{"formula": "perovskite CaO3Ti", "sg": "Pnma", "xc": "r²SCANh", "formation enthalpy [eV/atom]": -3.47, "measured": "formation enthalpy = -1661 kJ/mol (perovskite, orthorhombic, 298 K)"}